We ran hybrid DFT (HSE06) on Mo_Cd in CdCN₂ (R3̄m, #166) (1 in 8) (remark: doubtful: it includes the strain energy of another functional's geometry) and found that its energy of substitution is 1.57 eV.

When C substituting for N in Zr3GaN2 (P63/mmc) (1 in 12) is calculated with r2SCAN+SOC, the N(E) within ~0.4 eV of EF is 0.419 states/eV per atom.